First-principles data

chalcopyrite ZnSnAs2 (space group I-42d), +1% equibiaxial strain in (001), other strain components zero / PBEsol / calculated energy gap 0.00 eV; vs expt.: unstrained ZnSnAs2 (chalcopyrite, I-42d): band gap 0.73 eV (at Γ)
Ba3GeO5 (space group P-43m) / HSE06 / calculated energy gap 3.88 eV
CaCu4In (space group F-43m), +1.5% strain applied along the [001] axis / LDA (VWN) / calculated energy gap 0.00 eV
InGaTe3 (space group Cmc21), +4.5% uniaxial strain along [100] / r²SCAN+rVV10 / calculated energy gap 0.50 eV
Ti2Ru3Ga (space group P4/mmm) / r2SCAN / calculated energy gap 0.00 eV
InAl2N3 (space group Imm2), +0.5% equibiaxial strain in (010) / PBEsol / calculated energy gap 1.71 eV
NbZrGe2As2 (space group P4mm), on the lattice of HfZrGe2As2 / HSE06 / calculated energy gap 0.00 eV
Cs2AgAuTiS4 (space group C222), 2 GPa / r²SCAN+SOC / calculated energy gap 1.48 eV
SrCa2F6 (space group P-31m) / HISS / calculated energy gap 9.98 eV
ordered Cs1.5K0.5Te (space group P-4m2) / MS2 / calculated energy gap 2.18 eV
ordered Sr0.5Ca0.5O (space group P4/mmm) / r²SCAN0 / calculated energy gap 6.02 eV
CGe5Si2 (space group P3m1) / HSE06 / calculated energy gap 0.00 eV